Computed values

With PET-OMat-S (machine-learned potential), we obtain for Hf3Ni2Ga [P4/mmm] a formation energy of -0.4 eV per atom.